Simulation summary

We ran r²SCAN on a neutral O vacancy defect (next to 2 Co) in Ba₂LaCo₂TaO₈ [No. 123] (28-atom cell, μi = μi(pure element)) and found that its formation energy E_f is 4.6 eV.